{"compound": "C2 In1 Sb1 V4", "space_group": "P-6m2", "system": "(11-20) surface plane, 7.7 Å film", "method": "DFT-HSE06", "DOS within ~0.2 eV of E_F [states/eV per atom]": 0.393}
{"compound": "6H-Ba3CaRu2O9", "system": "neutral nickel interstitial, 30-atom cell, from the pure elements", "method": "DFT-r2SCAN", "remark": "not the ground state", "formation energy E_f [eV]": 1.38}
{"compound": "Sr2Cu6As5", "space_group": "I4/mmm", "system": "neutral Cu vacancy (4-fold site), 26-atom cell", "method": "DFT-r2SCAN", "DOS within ~0.4 eV of E_F [states/eV per atom]": 0.261}
{"compound": "Cu2 Sn1 Sr1", "space_group": "R-3m", "system": "(11-20) surface plane, 8.9 Å film", "method": "r²SCAN-L", "WF [eV]": 3.59}
{"compound": "Ag1 La4 Mg3", "space_group": "P4/mmm", "system": "neutral lanthanum vacancy (8-fold site), 32-atom cell, from the pure elements", "method": "MACE-MPA-0 (machine-learned potential)", "formation energy E_f [eV]": 1.57}
{"compound": "As1 Hf1 Mo1", "space_group": "P31m", "system": "neutral molybdenum vacancy, 27-atom cell, from the pure elements", "method": "WC", "remark": "doubtful: it includes the strain energy of another functional's geometry", "formation energy E_f [eV]": 0.92}
{"compound": "Ni1 Sc1 Si3", "space_group": "Cmmm", "method": "r²SCAN+rVV10", "average volume per atom [Å³/atom]": 15.0}
{"compound": "Cd3 O2 S1", "space_group": "Cc", "system": "(010) surface plane, 5.7 Å film", "method": "AM05", "computed lowest direct band-gap energy E_dir [eV]": 1.329}
{"compound": "Hf1 Mg1 Sb1", "space_group": "P4/nmm", "system": "(001) surface plane, 14.7 Å film", "method": "DFT (LDA)", "WF [eV]": 3.75}
{"compound": "AuAgF6", "space_group": "P312", "system": "neutral Ag interstitial, 24-atom cell, from the pure elements", "method": "SevenNet-l3i5 (machine-learned potential)", "formation energy E_f [eV]": -1.27}
{"compound": "Ni4 Sb2 Y1", "space_group": "P42/mnm", "system": "neutral antimony vacancy, 28-atom cell, from the pure elements", "method": "r²SCAN+SOC", "remark": "doubtful: it includes the strain energy of another functional's geometry", "formation energy E_f [eV]": 2.16}
{"compound": "Cu1 Ni1 Pt1 Ru1", "space_group": "Imm2", "method": "DFT-r2SCAN", "average volume per atom [Å³/atom]": 12.8}
{"compound": "ordered BaSe0.4S0.4Te0.2", "space_group": "Immm", "method": "DFT-PBEsol", "remark": "doubtful", "electron band mass [m_0]": 0.43}
{"compound": "D019 La3Al", "system": "(0001) surface plane, 8.1 Å film", "method": "r²SCAN+SOC", "DOS within ~0.2 eV of E_F [states/eV per atom]": 1.153}
{"compound": "Ba2 Mn1 Se6 Ti1", "space_group": "P-3m1", "system": "(10-10) surface plane, 18.0 Å film", "method": "DFT (LDA)", "remark": "not the ground state", "magnetization M [μB/atom]": 0.28}
{"compound": "Se5 Ta1 Te1 Zr2", "space_group": "P1", "system": "neutral tantalum vacancy, 36-atom cell", "method": "rVV10", "DOS within ~0.4 eV of E_F [states/eV per atom]": 0.264}
{"compound": "Nb8Fe", "space_group": "Fmmm", "system": "(001) surface, 20.5 Å film", "method": "N12", "WF [eV]": 4.29}
{"compound": "ordered Cd0.25Zn0.75Te", "space_group": "R3m", "system": "(11-20) surface plane, 4.4 Å film", "method": "DFT-PBEsol", "surface energy γ [J/m2]": 0.25}
{"compound": "HfZr2Tl6Ga3", "space_group": "Fmmm", "method": "PET-MAD-S 1.6 (machine-learned potential)", "average volume per atom [Å³/atom]": 21.7}
{"compound": "ScGe2", "space_group": "Cmcm", "method": "BEEF-vdW", "remark": "doubtful: it includes the strain energy of another functional's geometry", "formation energy [eV/atom]": -0.52}
{"compound": "Ga1 Hf6 P2", "space_group": "P-62m", "system": "(10-10) surface plane, 12.3 Å film", "method": "DFT-r2SCAN", "surface energy γ [J/m2]": 1.91}
{"compound": "Co1 Ir1 Si4", "space_group": "P4/mmm", "system": "neutral silicon-on-cobalt antisite defect, 24-atom cell", "method": "DFT-r2SCAN", "average outward displacement of the defect's nearest neighbors [Å]": 0.171, "maximum host-atom displacement [Å]": 0.171}
{"compound": "Cu2 Se3 Si1", "space_group": "Imm2", "system": "antimony-for-selenium substitution (next to 3 Cu and 1 Si), 1 in 15", "method": "r²SCAN+SOC", "DOS within ~0.4 eV of E_F [states/eV per atom]": 0.186}
{"compound": "Au1 Pd5", "space_group": "C2/m", "method": "r²SCAN+SOC", "DOS within ~0.2 eV of E_F [states/eV per atom]": 1.673}
{"compound": "Cu13 Pd3", "space_group": "Amm2", "system": "neutral palladium-on-copper antisite defect (site 5 of 7), 32-atom cell", "method": "DFT-PBEsol", "DOS within ~0.4 eV of E_F [states/eV per atom]": 0.335}
{"compound": "Al2 Cu1 Ni1", "space_group": "Fm-3m", "system": "(110) surface plane, 6.2 Å film", "method": "HISS", "DOS within ~0.2 eV of E_F [states/eV per atom]": 0.273}
{"compound": "Ca7 Mg2 N5 S1", "space_group": "P1", "system": "middle pair", "method": "DFT-HSE06", "length of lattice vector a [Å]": 7.392, "cell length b [Å]": 8.489, "c-axis length [Å]": 9.496, "minimum S–S separation [Å]": 4.155}
{"compound": "Ba1 Ca8 Sr4", "space_group": "C2/m", "system": "(110) surface plane, 5.2 Å film", "method": "DFT-r2SCAN", "WF [eV]": 2.59}
{"compound": "Bi2 Ca2 S1 Sr2", "space_group": "I4/mmm", "system": "(100) surface plane, 10.3 Å film", "method": "PET-MAD-S 1.6 (machine-learned potential)", "surface energy γ [J/m2]": 0.60}
{"compound": "Ag2 Au1 S4 V1", "space_group": "I-42m", "method": "MACE-MPA-0 (machine-learned potential)", "lowest zone-centre optic mode frequency (negative when imaginary) [cm-1]": 10.17}
{"compound": "Sb4Se3Te3", "space_group": "Cm", "system": "sheet, 1 layer", "method": "r²SCAN+D3(BJ)", "remark": "doubtful", "CBM depth below vacuum [eV]": 4.48}
{"compound": "Ir1 O12 Sc6", "space_group": "R-3", "method": "DFT (LDA)", "largest atomic spin magnetic moment [μB]": 1.480}